Computed values

1. MnAlNbO5 (space group P-1), (1 0 0) surface plane: r2SCAN+U valence band maximum below the vacuum level 6.4 eV
2. Cs6TlGaSb4 (space group P2_1/m), temperature: 300, mass of: Ga, mass: 204.4: Boltzmann equation in r2SCAN, with Ga's mass set to 204.4 coherence fraction κC/(κP + κC) at room temperature from r2SCAN BTE calculations with one element's mass modified 48.00 %, four-phonon scattering fraction for heat-carrying modes at room temperature from the Boltzmann transport equation with r2SCAN and an altered atomic mass for one element 18.0 %, κ-weighted median phonon MFP at room temperature with mass substitution on one element (Boltzmann transport, r2SCAN meta-GGA) 6.8 nm, a-axis lattice thermal conductivity κ_lat at room temperature with mass substitution on one element (r2SCAN, phonon BTE) 0.18 W/m·K, b-axis lattice thermal conductivity at room temperature (BTE, r2SCAN) with the atomic mass of one element changed 0.21 W/m·K, lattice thermal conductivity along the c axis at room temperature (BTE, r2SCAN, one element's mass modified) 0.14 W/m·K
3. ScZr4Os5 (space group C2/m): DFT (r2SCAN) D_calc 13.05 g/cm^3, energy relative to competing phases -3 meV atom⁻¹, cohesion energy 7.36 eV/atom, total DOS at the Fermi energy 0.21 per eV per atom
4. CoTiN2 (space group C2/m): DFT (r2SCAN) atomic volume 9 Å³ per atom
5. ordered Ge0.5Si0.5C (space group P-4m2), (1 0 3) surface plane: DFT (r2SCAN) (remark: may be polar) surface energy 2.9 J m⁻²
6. Ca2Ni3O8 (space group C2/m): r2SCAN+U+rVV10 D_calc 4.49 g/cm^3, energy relative to competing phases 35 meV atom⁻¹
7. Ag4Mn3O8 (space group R32): r2SCAN+U formation energy per atom -1.2 eV/atom
8. MgMo2B2 (space group P4/mbm): DFT (r2SCAN) formation energy per atom -0.2 eV/atom
9. Ni4Be5Si2 (space group P-3m1), (0001) surface plane, spin polarisation off: DFT-PBEsol work function 4.7 eV
10. Ra2HfO4 (space group Pnma): hybrid DFT (HSE06) formation energy per atom -2.9 eV/atom
11. Nb5Ga2Si (space group I4/mcm): DFT-PBEsol formation energy per atom -0.5 eV/atom
12. LuGaO3 (space group P63/mmc): DFT (r2SCAN) shear modulus 84 GPa, Young's modulus (Y) 220 GPa